{"compound": "WTiGe2Si2", "space_group": "F222", "method": "r2SCAN, with independent particles", "film k at 365 nm": 2.50, "365 nm refractive index (RI) of the film": 3.81}
{"compound": "Ir8V3TaSc4Sb8", "space_group": "P-4", "method": "r2SCAN with the gap of HSE06, with independent particles", "film k at 365 nm": 2.33, "365 nm refractive index (RI) of the film": 3.95}
{"compound": "Re2C", "space_group": "P6_3/mmc", "method": "r2SCAN+rVV10, with independent particles", "film k at 365 nm": 2.41, "365 nm refractive index (RI) of the film": 2.66}
{"compound": "Ru4Zr2ScEr", "space_group": "P4/mmm", "method": "r2SCAN, with independent particles", "film k at 365 nm": 2.48, "365 nm refractive index (RI) of the film": 3.73}
{"compound": "NiSi5P4", "space_group": "P2_1", "method": "r2SCAN with the gap of HSE06, with independent particles", "film k at 365 nm": 2.17, "365 nm refractive index (RI) of the film": 3.63}
{"compound": "PtSeS", "space_group": "R3m", "method": "r2SCAN with the gap of HSE06, with independent particles", "film k at 365 nm": 2.56, "365 nm refractive index (RI) of the film": 3.31}
{"compound": "SbSiSe3", "space_group": "R-3", "method": "r2SCAN with the gap of HSE06, with independent particles", "film k at 365 nm": 2.26, "365 nm refractive index (RI) of the film": 4.09}
{"compound": "AlMnSi", "space_group": "P4/nmm", "method": "r2SCAN+rVV10 with the gap of HSE06, with independent particles", "film k at 365 nm": 1.50, "365 nm refractive index (RI) of the film": 4.93}
{"compound": "CuAgO2", "space_group": "R-3m", "method": "r2SCAN+U with the gap of HSE06, with independent particles", "film k at 365 nm": 2.20, "365 nm refractive index (RI) of the film": 2.50}
{"compound": "AgRh5Ba12", "space_group": "C2/m", "method": "r2SCAN+rVV10, with independent particles", "film k at 365 nm": 2.29, "365 nm refractive index (RI) of the film": 1.72}